Computed values

K6Si2O7 [P21/c], P = 8 GPa by PBE0@PBE => calculated smallest direct gap 6.874 eV